Calculated properties

* In2SeS, sheet, +2.4% biaxial strain in its plane: HSE06@PBE calculated minimum direct band gap 2.182 eV
* TaNbO5 (C2/m), at 2 GPa: HSE06@PBE calculated electronic band gap 3.72 eV
* GaAl3As4 (R3m): GGA-PBEsol volume 23.3 Å^3/atom
* GeSi3C4 (P3m1), -0.75% biaxial strain in the (0001) plane: GGA-PBEsol (0001) out-of-plane strain 0.169 %